Formula  Space group  Functional  Result
BaMnSi2O6  Fdd2  r2SCAN+U  magnetic moment 0.00 μB/atom
tetragonal Cd2AgTlS4  I-4  r2SCAN+rVV10  volume 25.1 Å³/atom
KFeI4  P4/nbm  r2SCAN+rVV10  largest atomic moment 3.70 μB; magnetisation 0.00 T; lead of parallel spins over the best other order -31 meV per magnetic atom
hexagonal PtLaP  P6_3/mmc  the RPA on formation and cohesion (on PBEsol's orbitals)  formation energy by the RPA -1.41 eV per atom